Computed values

| Formula | Space group | Functional | Formation energy [eV/atom] |
|---|---|---|---|
| monoclinic InAgSb2 | C2/m | AM05 | 0.1 |